Computed values

r2SCAN predicts that Mg5Se4SnTe2 (Pmm2) has a density of 4.633 g/cm³, a mean distance to the nearest neighbour of 2.860 Å, a lattice constant a of 3.621 Å, a lattice constant b of 11.75 Å, a lattice constant c of 6.835 Å and a mean distance from the Mg site to its 6 nearest neighbours of 2.878 Å.
r2SCAN gives V3MnGa2C2 (P-3m1) (P-3m1 order with 17% unlike pairs) a density of 6.555 g/cm³, a mean distance to the nearest neighbour of 2.177 Å, a lattice constant a of 2.922 Å and a lattice constant c of 25.43 Å.
r2SCAN predicts that Cd5Sc4Ti (P4/mmm) has a density of 6.176 g/cm³, a mean distance to the nearest neighbour of 3.011 Å, a lattice constant a of 3.521 Å, a lattice constant c of 17.13 Å and a mean distance from the Ti site to its 8 nearest neighbours of 2.946 Å.
r2SCAN gives MoNiSb2 (P6_3/mmc) a density of 8.856 g/cm³, a mean distance to the nearest neighbour of 2.609 Å, a lattice constant a of 3.777 Å, a lattice constant c of 12.08 Å and a mean distance from the Mo site to its 8 nearest neighbours of 2.819 Å.
r2SCAN predicts that C3Hf2Mo2 (R-3m) has a density of 10.94 g/cm³, a mean distance to the nearest neighbour of 2.193 Å, a lattice constant a of 3.160 Å, a lattice constant c of 30.79 Å and a mean distance from the Hf site to its 3 nearest neighbours of 2.208 Å.
HSE06+D3 predicts that Xe (Im-3m) has a density of 2.994 g/cm³, a mean distance to the nearest neighbour of 4.557 Å, a lattice constant a of 5.262 Å and a shortest distance from Xe to another atom of 4.557 Å. Experiment gives Xe (solid, Fm-3m) a density of 3.77 g/cm³ (solidified gas).
r2SCAN predicts that HfNbCSb (P-3m1) has a density of 10.15 g/cm³, a mean distance to the nearest neighbour of 2.423 Å, a lattice constant a of 3.407 Å, a lattice constant c of 13.19 Å and a mean distance from the Sb site to its 12 nearest neighbours of 3.162 Å.
r²SCAN+D3(BJ) gives AuLi2S2 (I4/mmm) a density of 5.086 g/cm³, a mean distance to the nearest neighbour of 2.345 Å, a lattice constant a of 3.497 Å and a mean distance from the Li site to its 4 nearest neighbours of 2.489 Å.